| Compound | Symmetry | System | Theory | Volume [A^3/atom] |
|---|---|---|---|---|
| PtCu2Al2 | R3m | - | PET-OMat-S (machine-learned potential) | 14.0 |
| Cu5NiSn2 | Amm2, orthorhombic | at 7.5 GPa | PBEsol | 12.9 |
| TiNbW2Co8 | P3m1 | +1.5% biaxial strain in the (11-20) plane | PET-OMat-S (machine-learned potential) | 12.5 |
| BiCuSeO | P4/nmm, tetragonal | - | optB88-vdW | 18.0 |